a (100)-oriented C54 titanium digermanide surface (3.8 Å slab) was studied in PBEsol, where its N(E) within ~0.2 eV of E_F equals 0.673 states/eV per atom.